DFT results

HSE06 run on Co2PuBr8 (C2/m) finished: largest magnitude of the magnetisation integrated over one Pu-centred atomic sphere = 4.14 μB, largest magnitude of the magnetisation integrated over one Co-centred atomic sphere = 2.58 μB
HSE06 run on Zn2CrSbO6 (P21/m) finished: largest magnitude of the magnetisation integrated over one Cr-centred atomic sphere = 2.48 μB
HSE06 run on CsMnCl4 (C2/m) finished: largest magnitude of the magnetisation integrated over one Mn-centred atomic sphere = 3.63 μB
HSE06 run on Ag3F5 (C2/m) finished: largest magnitude of the magnetisation integrated over one Ag-centred atomic sphere = 0.59 μB, largest magnitude of the magnetisation integrated over one F-centred atomic sphere = 0.14 μB
HSE06 run on BeCoSi2O6 (Ibam) finished: largest magnitude of the magnetisation integrated over one Co-centred atomic sphere = 2.55 μB
HSE06 run on CsMnGe2Br8 (P-1) finished: largest magnitude of the magnetisation integrated over one Mn-centred atomic sphere = 3.97 μB
HSE06 run on CaMn(BO3)2 (R-3) finished: largest magnitude of the magnetisation integrated over one Mn-centred atomic sphere = 2.67 μB
HSE06 run on Eu2NbVO6 (P21/c) finished: largest magnitude of the magnetisation integrated over one Eu-centred atomic sphere = 6.66 μB, largest magnitude of the magnetisation integrated over one V-centred atomic sphere = 1.62 μB
HSE06 run on Na2Mn3Br8 (R-3m) finished: largest magnitude of the magnetisation integrated over one Mn-centred atomic sphere = 4.57 μB
HSE06 run on Rb3CoCl5 (I4/mcm) finished: largest magnitude of the magnetisation integrated over one Co-centred atomic sphere = 2.58 μB
HSE06 run on Au2Cl13 (P-1) finished: largest magnitude of the magnetisation integrated over one Cl-centred atomic sphere = 0.14 μB
HSE06 run on Pd2AuF6 (C2/m) finished: largest magnitude of the magnetisation integrated over one Au-centred atomic sphere = 0.59 μB